| crystal | symmetry | case | method | result |
|---|---|---|---|---|
| Cu2InGaO4 | P-3m1, #164 | (10-11) surface, terminated by a half layer of In over O, from the bulk band edges | HSE | electron affinity χ 3.17 eV |
| KNaMoO2F4 | P4/nmm, #129 | (0 0 1) surface, terminated by O over Na, from the bulk band edges | r²SCAN | ionization potential 8.03 eV |